Computed values

At the r²SCAN level, B substituting for Si at the 90° Si-core basal Shockley partial in silicon carbide (SiC) [P6₃mc, no. 186] (4H polytype, Burgers vector 1/3⟨1-100⟩, line along ⟨11-20⟩, glide plane (0001), core structure: glide set, with the single-period reconstruction, one defect per 12.3 Å of line) shows a shortest interatomic distance to B at the core in charge state 0 of 1.60 Å, a net atomic charge of B at the dislocation core from Löwdin population analysis, charge state 0 of 0.20 e, a distance of the lowest-energy site from the dislocation core centre, charge state 0 of 1.7 Å and a ΔV/V (Voronoi) of its most favorable site in the clean core (q = 0) of 10.5 %.